Mg8 S7 Se1 (P3m1) by PBE+D3 -> directionally averaged hole effective mass (harmonic mean) 0.720 mₑ